r2SCAN+rVV10 predicts that YCaAsS (space group R3m) (remark: doubtful) has an electron effective mass of 0.29 m_e.

PBEsol+DMFT gives the point defect K_Ba in Ti2LaBaO5 (space group P4/mmm) (1 in every 4 substituted) a largest lasting moment of a d shell in the paramagnet of 0.168 μB and a largest instantaneous moment of a d shell of 1.316 μB.

GGA-PBEsol predicts that PtPdNi2 (space group R-3m) has a transverse speed of sound in a polycrystal of 2.415 km/s and an elastic Debye temperature of 344.8 K.

PBEsol+DMFT gives the (100) face of Ni2PdFe2 (space group P4/mbm) (t_film = 6.7 Å) a largest lasting moment of a d shell in the paramagnet of 2.790 μB and a largest instantaneous moment of a d shell of 2.901 μB.

r²SCAN gives Mg2Zr6Co3Ru5 (space group Pm) a mean distance from Ru to its 8 nearest neighbours of 2.769 Å and a mean distance from Co to its 8 nearest neighbours of 2.750 Å.

GGA-PBEsol gives the (001) face of alpha-sodium metavanadate (space group C2/c) (t_film = 11.1 Å) an electron affinity of 3.9 eV.

r2SCAN+SOC predicts that the (10-10) face of Al2Mo3Ti3 (space group R32) (t_film = 8.1 Å) (remark: doubtful: it includes the strain energy of another functional's geometry) has a surface energy of 2.3 J/m2.

GGA-PBEsol predicts that Pd2Cr3V3 (space group R32) has a density of states within about 0.4 eV of the Fermi level of 1.279 states/eV per atom, a spin polarisation near the Fermi level of -7.45 %, a shear modulus (Hill average) of 86.64 GPa, a Young's modulus (Hill average) of 205.1 GPa, a highest zone-centre vibration of the computed cell of 269.1 cm⁻¹ and a largest spin moment on one atom of 1.005 μB.

mTASK gives a 2D sheet of ZrHf4S4Se6 (space group Cm) (1 layer thick) an electron affinity of 4.6 eV.

r2SCAN+D3(BJ) predicts that the point defect As_Sb in BaSb2B2O7 (space group R32) (1 in every 8 substituted) has a substitution energy of -0.1 eV.

SevenNet-0 (machine-learned potential) gives Ti3NbNiCu3 (space group Pmm2) a formation energy of -0.2 eV/atom.

HSE06 predicts that the (110) face of HgRbF2Br (space group P21/m) (t_film = 11.7 Å) (remark: doubtful: it includes the strain energy of another functional's geometry) has a surface energy of 0.1 J/m2.

GGA-PBEsol predicts that Fe2PtNi (space group I4/mmm) has a density of states within about 0.4 eV of the Fermi level of 0.807 states/eV per atom, a spin polarisation near the Fermi level of -21.49 % and a largest spin moment on one atom of 2.729 μB.

HSE06 gives the point defect Cd_In (site 1 of 3) in In6Ir (space group P4/mmm) (1 in every 24 substituted) a density of states within about 0.4 eV of the Fermi level of 0.362 states/eV per atom.

GGA-PBEsol predicts that the (010) surface of HfNb2Sn (space group P21/m) (5.4 Å film) has a work function of 3.9 eV.

TASK predicts that the point defect As_Al in cubic aluminum antimonide (1 in every 27 substituted) has a computed widest gap near the Fermi level of 0.886 eV and a computed gap between filled and empty levels of 0.886 eV. Experimentally, undoped AlSb (zincblende, F-43m) has a band gap of 1.58 eV (300 K).

PBEsol+DMFT predicts that the (11-20) surface of Ru3Rh3Co (space group R3m) (4.0 Å film) has a computed band gap of 0.0 eV.

PBEsol+SOC gives the point defect Fe_W (site 1 of 2) in Mo3W2Ta2P7 (space group P3m1) (1 in every 8 substituted) a density of states within about 0.4 eV of the Fermi level of 0.373 states/eV per atom, a net spin moment of the cell of 2.432 μB, a largest spin moment on one atom of 1.783 μB and a largest orbital moment on one atom, in size of 0.014 μB.

r2SCAN-L predicts that InAg2Au (space group P-3m1) (remark: doubtful) has a density of states within about 0.4 eV of the Fermi level of 0.275 states/eV per atom.

GGA-PBEsol predicts that CrTi4CN4 (space group R3m) has a density of states within about 0.4 eV of the Fermi level of 0.397 states/eV per atom, a spin polarisation near the Fermi level of 5.79 % and a largest spin moment on one atom of 1.997 μB.

HSE06 predicts that a film with its surfaces parallel to the (100) planes of NiSiSe (around 8 Å in thickness) has a computed band gap of 0.3 eV.

BEEF-vdW predicts that Lu2MgGe2 (space group P4/mbm) (remark: doubtful: it includes the strain energy of another functional's geometry) has a formation energy of -0.7 eV/atom.

GGA-PBEsol gives the neutral point defect Vac_Si (site 2 of 7) in ordered Ge0.1875Si0.8125 (space group P1) (32 atoms/cell) a computed gap between filled and empty levels of 0.000 eV.

GGA-PBEsol gives AlInO3 (space group C2/m) a formation energy of -2.4 eV/atom.

rev-vdW-DF2 predicts that Cr substituting for Mo in TaWMo2Se8 (space group P-6m2) (1 in 6) has a substitution energy of 0.8 eV.

r²SCAN gives V substituting for Ti (site 2 of 2) in Ti2Ir3Rh3 (space group P-6m2) (1 in 6) a substitution energy of 0.9 eV.

r²SCAN predicts that the point defect Si_In in InHf3N2 (space group P63/mmc) (1 in every 6 substituted) has a lattice constant a of 3.192 Å, a lattice constant c of 20.06 Å, a mean distance from the doped site to its 12 nearest neighbours of 3.067 Å and a change in volume per atom of -1.498 %.

AM05 predicts that a 2D sheet of TiZrSe2Te2 has a work function of 5.1 eV.

HSE06+D3(BJ) gives a sheet of ZrSnTe4 (space group P2/m) (1 layer) a work function of 5.5 eV.

GGA-PBEsol predicts that the (100) face of SnLa4Se3 (space group I4/mmm) (t_film = 9.2 Å) has a work function of 3.0 eV.

vdW-DF2 predicts that the point defect Sn_In in In2Cu3PdZr2 (space group P-4m2) (1 in every 8 substituted) has a density of states within about 0.4 eV of the Fermi level of 0.298 states/eV per atom.

PBEsol+DMFT predicts that a film with its surfaces parallel to the (10-10) planes of CuZr6As2 (thickness ≈ 13 Å, indices referred to the ordered cell, Hf substituted for the outermost Zr) has a largest lasting moment of a d shell in the paramagnet of 0.010 μB, a largest instantaneous moment of a d shell of 0.543 μB and a mass enhancement of the quasiparticles of 1.001.